Computed values

formula	symmetry	case	theory	remark	substitution energy [eV]
monoclinic SrCa2YPt	P2/m	Ba_Sr center, on 1 of 6 sublattice sites	HSE	-	-0.02
Pd3Au2AgSn6	C2/m	Ga substituting for Sn (next to 2 Ag, 1 Au and 3 Pd), 1 in 18	GGA-PBEsol	-	0.14
Sr3CaO4	Pm-3m	F substituting for O (next to 6 Sr), 1 in 16	r2SCAN+D4	doubtful	0.82
L12 PtCu3	-	Cd_Cu center, on 1 of 24 sublattice sites	GGA-PBEsol	-	-0.02
MgCd2Se3	Cm	As substituting for Se (site 2 of 6), 1 in 12	r²SCAN	-	2.35
tetragonal ordered Mg0.4Cd0.6Se	I-4m2	I_Se center (site 1 of 3), on 1 of 25 sublattice sites	r2SCAN+rVV10	doubtful: it includes the strain energy of another functional's geometry	1.23
monoclinic PtPdTe2Se2	Pc	Br_Te center (next to 1 Pd, 2 Pt and 1 Se), on 1 of 8 sublattice sites	rev-vdW-DF2	doubtful: it includes the strain energy of another functional's geometry	-0.01
monoclinic Cu2Ga2SeTe3	C2	Pb_Ga center, on 1 of 8 sublattice sites	r²SCAN	-	1.19
4M-YSeF	-	I_Se center (site 4 of 4), on 1 of 16 sublattice sites	GGA-PBEsol	-	1.44
chalcopyrite AgAlS2	-	Sc_Ag center, on 1 of 8 sublattice sites	r²SCAN	-	-0.09
cubic Ra2ScSbO6	Fm-3m	Ti_Sc center, on 1 of 4 sublattice sites	r2SCAN+rVV10	-	2.87
orthorhombic Y2ZnAl	Amm2	Li_Zn center, on 1 of 6 sublattice sites	optPBE-vdW	doubtful: it includes the strain energy of another functional's geometry	0.99